KTi₄C₃O₂ (R-3m, no. 166); r²SCAN; cell volume per atom 11.0 Å³/atom